Simulation summary

| Formula | Symmetry | System | Theory | Result |
|---|---|---|---|---|
| magnesium zinc selenide (MgZn3Se4) | Pm, No. 6 | on the lattice of MgZn3S4 | DSH | computed smallest direct gap 3.998 eV |
| GeSi5C2 | Amm2, No. 38 | at 3 GPa | GFN1-xTB (tight binding) | density of states within about 0.2 eV of the Fermi level 0.151 states/eV per atom |